{"compound": "m-hafnia", "system": "hafnium–oxygen divacancy (V_Hf–V_O), charge -1, spin 1/2, on the O site with 3 Hf at a mean 2.08 Å, about C1 symmetry, nucleus: O with 3 Hf at 2.05 to 2.15 Å, 2.59 Å from the atom with the most spin", "method": "HSE06 hybrid DFT", "remark": "this charge is never the stable one", "¹⁷O hyperfine coupling (Axx + Ayy + Azz)/3 [MHz]": -11.7, "¹⁷O anisotropic hfi parameter (A∥ − a)/2 [MHz]": -7.56, "quadrupolar coupling constant χ of oxygen-17 [MHz]": 1.16, "η": 0.54, "spin density integrated over the atom's Voronoi cell [electrons]": 0.041, "PAW-sphere s spin population of the atom [electrons]": 0.002}
{"compound": "theta-aluminum oxide", "system": "missing oxygen atom (V_O), charge +1, spin 1/2, on the O site with 3 Al at a mean 1.83 Å, about Cs symmetry, nucleus: O with 4 Al at 1.77 to 1.99 Å, 1.77 Å from the atom with the most spin", "method": "PBEsol on HSE06 geometries", "remark": "this charge is never the stable one", "¹⁷O hyperfine coupling (Axx + Ayy + Azz)/3 [MHz]": -14.6, "¹⁷O anisotropic hfi parameter (A∥ − a)/2 [MHz]": -2.96, "quadrupolar coupling constant χ of oxygen-17 [MHz]": -1.11, "spin density integrated over the atom's Voronoi cell [electrons]": 0.018}